## ScInO3 in R3c
PW91 results
bulk modulus B: 160 GPa